1. orthorhombic NbIr (space group Pmma, no. 51), r2SCAN structure, axes b < c < a: DFT (r2SCAN) ballistic conductance per unit area across the (001) plane 0.815 ×10¹⁵ S/m², ballistic conductance per unit area across the (100) plane 0.695 ×10¹⁵ S/m², ballistic conductance per unit area across the (010) plane 0.959 ×10¹⁵ S/m², ballistic conductance per unit area across the (110) plane 0.968 ×10¹⁵ S/m², ballistic conductance per unit area across the (101) plane 0.824 ×10¹⁵ S/m², ballistic conductance per unit area across the (011) plane 0.997 ×10¹⁵ S/m²
2. delta-Ni2Si: hybrid DFT (HSE06) (remark: not checked against measurements) ballistic conductance per unit area across the (111) plane 0.637 ×10¹⁵ S/m², direction-averaged specific Sharvin conductance 0.628 ×10¹⁵ S/m²
3. orthorhombic ZrNiSb (space group Pnma, no. 62), r2SCAN structure, axes b < a < c: DFT (r2SCAN) ballistic conductance per unit area across the (111) plane 0.341 ×10¹⁵ S/m²
4. SrAuIn (space group Pnma), r2SCAN structure, axes b < a < c: LAK ballistic conductance per unit area across the (111) plane 0.284 ×10¹⁵ S/m²
5. B2 NiAl, r2SCAN structure: DFT (r2SCAN) ballistic conductance per unit area across the (001) plane 0.984 ×10¹⁵ S/m², ballistic conductance per unit area across the (110) plane 1.03 ×10¹⁵ S/m², ballistic conductance per unit area across the (111) plane 1.08 ×10¹⁵ S/m²
6. rock-salt TaC, r2SCAN structure: LAK ballistic conductance per unit area across the (001) plane 0.946 ×10¹⁵ S/m², ballistic conductance per unit area across the (110) plane 1.08 ×10¹⁵ S/m², ballistic conductance per unit area across the (111) plane 1.15 ×10¹⁵ S/m²
7. Mg (space group I4/mmm), r2SCAN structure: LAK (remark: in the main functional it relaxed into a higher symmetry; the lattice has imaginary phonons at 295 K in one or more functionals) ballistic conductance per unit area across the (001) plane 0.912 ×10¹⁵ S/m², ballistic conductance per unit area across the (100) plane 0.911 ×10¹⁵ S/m², ballistic conductance per unit area across the (110) plane 0.913 ×10¹⁵ S/m², ballistic conductance per unit area across the (101) plane 0.910 ×10¹⁵ S/m², ballistic conductance per unit area across the (111) plane 0.912 ×10¹⁵ S/m²
8. rhombohedral Rh3InPbS2 (space group R-3m, no. 166), r2SCAN structure: LAK ballistic conductance per unit area across the (0001) plane 0.0940 ×10¹⁵ S/m², ballistic conductance per unit area across the (10-10) plane 0.190 ×10¹⁵ S/m², ballistic conductance per unit area across the (11-20) plane 0.189 ×10¹⁵ S/m², ballistic conductance per unit area across the (10-11) plane 0.184 ×10¹⁵ S/m²
9. L12 ScPd3 (space group Pm-3m, no. 221): LAK (remark: not checked against measurements) ballistic conductance per unit area across the (001) plane 0.514 ×10¹⁵ S/m², ballistic conductance per unit area across the (110) plane 0.552 ×10¹⁵ S/m², ballistic conductance per unit area across the (111) plane 0.583 ×10¹⁵ S/m², direction-averaged specific Sharvin conductance 0.553 ×10¹⁵ S/m²
10. BaPtAs (space group P213), r2SCAN structure: LAK (remark: without dispersion, so weakly bound layers or chains may lie too far apart) ballistic conductance per unit area across the (001) plane 0.111 ×10¹⁵ S/m², ballistic conductance per unit area across the (110) plane 0.111 ×10¹⁵ S/m², ballistic conductance per unit area across the (111) plane 0.112 ×10¹⁵ S/m²
11. cubic ScPt2In (space group Fm-3m, no. 225), r2SCAN structure: DFT-PBEsol (remark: the lattice has imaginary phonons at 295 K in one or more functionals) ballistic conductance per unit area across the (001) plane 0.713 ×10¹⁵ S/m², ballistic conductance per unit area across the (110) plane 0.784 ×10¹⁵ S/m², ballistic conductance per unit area across the (111) plane 0.829 ×10¹⁵ S/m²
12. Pd3Pb2Te2 (space group Pmmn), r2SCAN structure, axes a < c < b: LAK ballistic conductance per unit area across the (111) plane 0.214 ×10¹⁵ S/m²
13. orthorhombic CaPtGe (space group Pnma, no. 62), r2SCAN structure, axes b < a < c: LAK ballistic conductance per unit area across the (111) plane 0.458 ×10¹⁵ S/m²
14. Cu3Au-type TaIr3: DFT (r2SCAN) (remark: not checked against measurements) ballistic conductance per unit area across the (001) plane 0.560 ×10¹⁵ S/m², ballistic conductance per unit area across the (110) plane 0.531 ×10¹⁵ S/m², ballistic conductance per unit area across the (111) plane 0.542 ×10¹⁵ S/m², direction-averaged specific Sharvin conductance 0.545 ×10¹⁵ S/m²
15. orthorhombic TaNiP (space group Pnma, no. 62), r2SCAN structure, axes b < a < c: DFT-PBEsol ballistic conductance per unit area across the (001) plane 0.191 ×10¹⁵ S/m², ballistic conductance per unit area across the (100) plane 0.180 ×10¹⁵ S/m², ballistic conductance per unit area across the (010) plane 0.178 ×10¹⁵ S/m², ballistic conductance per unit area across the (110) plane 0.182 ×10¹⁵ S/m², ballistic conductance per unit area across the (101) plane 0.192 ×10¹⁵ S/m², ballistic conductance per unit area across the (011) plane 0.181 ×10¹⁵ S/m²
16. orthorhombic MgNiGe (space group Pnma, no. 62), r2SCAN structure, axes b < a < c: r2SCAN + SOC ballistic conductance per unit area across the (111) plane 0.587 ×10¹⁵ S/m²
17. body-centered cubic Tl, r2SCAN structure: DFT (r2SCAN) (remark: the lattice has imaginary phonons at 295 K in one or more functionals) ballistic conductance per unit area across the (001) plane 0.745 ×10¹⁵ S/m², ballistic conductance per unit area across the (110) plane 0.791 ×10¹⁵ S/m², ballistic conductance per unit area across the (111) plane 0.752 ×10¹⁵ S/m²
18. orthorhombic TaRhGe (space group Pnma, no. 62), r2SCAN structure, axes b < a < c: LAK ballistic conductance per unit area across the (111) plane 0.118 ×10¹⁵ S/m²
19. Chevrel phase InMo6Se8 (space group R-3), r2SCAN structure: r2SCAN + SOC ballistic conductance per unit area across the (0001) plane 0.171 ×10¹⁵ S/m², ballistic conductance per unit area across the (10-10) plane 0.160 ×10¹⁵ S/m², ballistic conductance per unit area across the (11-20) plane 0.162 ×10¹⁵ S/m², ballistic conductance per unit area across the (10-11) plane 0.164 ×10¹⁵ S/m²
20. cubic CaSn3 (space group Pm-3m, no. 221), r2SCAN structure: hybrid DFT (HSE06) (remark: the lattice has imaginary phonons at 295 K in one or more functionals) ballistic conductance per unit area across the (001) plane 0.370 ×10¹⁵ S/m², ballistic conductance per unit area across the (110) plane 0.380 ×10¹⁵ S/m², ballistic conductance per unit area across the (111) plane 0.379 ×10¹⁵ S/m²
21. YCo2B2 (space group I4/mmm), r2SCAN structure: LAK ballistic conductance per unit area across the (001) plane 0.664 ×10¹⁵ S/m², ballistic conductance per unit area across the (100) plane 0.443 ×10¹⁵ S/m², ballistic conductance per unit area across the (110) plane 0.490 ×10¹⁵ S/m², ballistic conductance per unit area across the (101) plane 0.489 ×10¹⁵ S/m², ballistic conductance per unit area across the (111) plane 0.496 ×10¹⁵ S/m²
22. LuPdGa2 (space group Cmcm), r2SCAN structure, axes a < c < b: hybrid DFT (HSE06) ballistic conductance per unit area across the (111) plane 0.514 ×10¹⁵ S/m²
23. hexagonal KPb2 (space group P63/mmc, no. 194), r2SCAN structure: DFT (r2SCAN) ballistic conductance per unit area across the (0001) plane 0.304 ×10¹⁵ S/m², ballistic conductance per unit area across the (10-10) plane 0.322 ×10¹⁵ S/m², ballistic conductance per unit area across the (11-20) plane 0.341 ×10¹⁵ S/m², ballistic conductance per unit area across the (10-11) plane 0.342 ×10¹⁵ S/m²
24. Hf2Ni (space group I4/mcm), r2SCAN structure: r2SCAN + SOC ballistic conductance per unit area across the (001) plane 0.218 ×10¹⁵ S/m², ballistic conductance per unit area across the (100) plane 0.183 ×10¹⁵ S/m², ballistic conductance per unit area across the (110) plane 0.172 ×10¹⁵ S/m², ballistic conductance per unit area across the (101) plane 0.209 ×10¹⁵ S/m², ballistic conductance per unit area across the (111) plane 0.200 ×10¹⁵ S/m²
25. Chevrel-phase YMo6S8, r2SCAN structure: r2SCAN + SOC ballistic conductance per unit area across the (0001) plane 0.247 ×10¹⁵ S/m², ballistic conductance per unit area across the (10-10) plane 0.0938 ×10¹⁵ S/m², ballistic conductance per unit area across the (11-20) plane 0.0936 ×10¹⁵ S/m², ballistic conductance per unit area across the (10-11) plane 0.162 ×10¹⁵ S/m²
26. orthorhombic LiRh3 (space group Imm2, no. 44), r2SCAN structure, axes a < c < b: LAK ballistic conductance per unit area across the (001) plane 1.06 ×10¹⁵ S/m², ballistic conductance per unit area across the (100) plane 1.40 ×10¹⁵ S/m², ballistic conductance per unit area across the (010) plane 0.766 ×10¹⁵ S/m², ballistic conductance per unit area across the (110) plane 1.38 ×10¹⁵ S/m², ballistic conductance per unit area across the (101) plane 1.33 ×10¹⁵ S/m², ballistic conductance per unit area across the (011) plane 1.04 ×10¹⁵ S/m²
27. orthorhombic CaIrSn2 (space group Cmcm, no. 63), r2SCAN structure, axes a < c < b: DFT-PBEsol ballistic conductance per unit area across the (111) plane 0.415 ×10¹⁵ S/m²
28. L10 MgIn, r2SCAN structure: r2SCAN + SOC ballistic conductance per unit area across the (001) plane 0.840 ×10¹⁵ S/m², ballistic conductance per unit area across the (100) plane 0.888 ×10¹⁵ S/m², ballistic conductance per unit area across the (110) plane 0.974 ×10¹⁵ S/m², ballistic conductance per unit area across the (101) plane 0.880 ×10¹⁵ S/m², ballistic conductance per unit area across the (111) plane 0.965 ×10¹⁵ S/m²
29. BaPdAs2 (space group Cmcm), r2SCAN structure, axes c < a < b: hybrid DFT (HSE06) ballistic conductance per unit area across the (001) plane 0.393 ×10¹⁵ S/m², ballistic conductance per unit area across the (100) plane 0.322 ×10¹⁵ S/m², ballistic conductance per unit area across the (010) plane 0.146 ×10¹⁵ S/m², ballistic conductance per unit area across the (110) plane 0.315 ×10¹⁵ S/m², ballistic conductance per unit area across the (101) plane 0.386 ×10¹⁵ S/m², ballistic conductance per unit area across the (011) plane 0.385 ×10¹⁵ S/m²
30. SnMo6S8 (space group R-3), r2SCAN structure: r2SCAN + SOC ballistic conductance per unit area across the (0001) plane 0.244 ×10¹⁵ S/m², ballistic conductance per unit area across the (10-10) plane 0.209 ×10¹⁵ S/m², ballistic conductance per unit area across the (11-20) plane 0.206 ×10¹⁵ S/m², ballistic conductance per unit area across the (10-11) plane 0.230 ×10¹⁵ S/m²
31. cubic Li2MgTl (space group Fm-3m, no. 225), r2SCAN structure: r2SCAN + SOC ballistic conductance per unit area across the (001) plane 0.580 ×10¹⁵ S/m², ballistic conductance per unit area across the (110) plane 0.604 ×10¹⁵ S/m², ballistic conductance per unit area across the (111) plane 0.620 ×10¹⁵ S/m²
32. cubic Ta3Al2C (space group P4132, no. 213), r2SCAN structure: LAK ballistic conductance per unit area across the (001) plane 0.232 ×10¹⁵ S/m², ballistic conductance per unit area across the (110) plane 0.222 ×10¹⁵ S/m², ballistic conductance per unit area across the (111) plane 0.222 ×10¹⁵ S/m²